Computed values

AgAuIn2Sn2 [P-4m2, tetragonal] / DFT (r2SCAN) (remark: doubtful) / density of electronic states g(E) within roughly 0.4 eV on either side of the Fermi level: 0.335 states/eV per atom
MoVS4 [Cm, monoclinic], atomically thin sheet, layer number N = 1 / DFT (r2SCAN) (remark: doubtful: it includes the strain energy of another functional's geometry) / E_form: -0.97 eV/atom
Zr2Mn3Ge4 [Fmmm] / DFT (PBEsol) / magnetic moment: 0.55 μB per atom
CoO8Cl2, atomically thin sheet / DFT (r2SCAN) / electron affinity: 5.86 eV
InGa2AlAs4 [I-4, tetragonal], Al_In⁰ defect, 32-atom host supercell, chemical potentials taken from the elemental phases / DFT (r2SCAN) / ΔE_f: -0.44 eV
Zr4IrPt [P4/mcc], (101) surface, 6.3 Å film / SG4 / workfunction: 3.66 eV
BaPdP(100) slab [I41md, tetragonal], film thickness 6.6 Å / DFT (r2SCAN) / workfunction: 3.11 eV
Ta2Nb5(0001) slab [R-3m, rhombohedral], film thickness 13.3 Å / DFT (r2SCAN) / density of electronic states g(E) within roughly 0.2 eV on either side of the Fermi level: 1.212 states/eV per atom
Bi2S2Te [C2/m, monoclinic] / HSE06+D3 / a: 7.166 Å / b-axis lattice constant: 4.138 Å / length of lattice vector c: 10.13 Å / density: 6.935 g/cm^3 / mean NN distance: 2.829 Å / average bond length from S to its 3 closest atoms: 2.733 Å
lithium arsenide(0001) slab [P63/mmc, hexagonal], film thickness 11.7 Å / DFT (r2SCAN) / electron affinity: 1.57 eV
GaAl5As6 [P-4m2, tetragonal], Si_Ga defect, substituted fraction x = 1/4 / r²SCAN+D3(BJ) / calculated max. energy gap near E_F: 1.592 eV / calculated E_gap (HOMO-LUMO): 0.000 eV
LiCu2TaSe2S2 [P2, monoclinic] / SevenNet-0 (machine-learned potential) / E_form: -0.76 eV/atom